## Sc (101̄0) contact to single-layer MoTe₂
r²SCAN+rVV10 results
unrelaxed W_sep: 1.64 J/m^2
interfacial separation d_int: 2.19 Å
WF of the contact: 3.70 eV
ΔE_vac on adding the sheet: 0.632 eV

## Pnnm PtGe2(010) on P63/m Si3N4(10-10)
r²SCAN+rVV10 with HSE06 band edges results
remark: this method failed a lab check: a barrier's change between two metals on one substrate
barrier height ΦBn: 4.00 eV
barrier height ΦBp: 1.79 eV

## cubic CaO (100)/hexagonal Al₅C₃N (0001) interface
r²SCAN+rVV10 with HSE06 band edges results
hole barrier from CaO into Al₅C₃N: -2.13 eV
electron barrier from Al₅C₃N into CaO: 0.879 eV

## monoclinic AlWO₄ (201̄) covered by hexagonal V₂AlC (101̄0)
r²SCAN+rVV10 with HSE06 band edges results
remark: this method failed a lab check: a barrier's change between two metals on one substrate
barrier height ΦBn: 0.315 eV
barrier height ΦBp: 2.01 eV

## cubic BN (110) grown on hexagonal MoSe₂ (0001)
r²SCAN+rVV10 results
work of separation (WoS): 0.334 J/m^2
shortest film–substrate distance: 3.25 Å
interfacial dipole energy: -0.0130 eV

## cubic MgAl₂O₄ (110) grown on cubic RbBr (110)
r²SCAN+rVV10 results
work of separation (WoS): 0.470 J/m^2
shortest film–substrate distance: 2.49 Å
interfacial dipole energy: 0.911 eV

## tetragonal LiOH (001)/chalcopyrite MgGeP₂ (001) interface
r²SCAN+rVV10 with HSE06 band edges results
hole barrier from LiOH into MgGeP₂: -2.93 eV
electron barrier from MgGeP₂ into LiOH: 1.17 eV

## Ni4Cu3Si (I4/mmm)
DFT (r2SCAN) results
atomic volume: 10.8 Å3/atom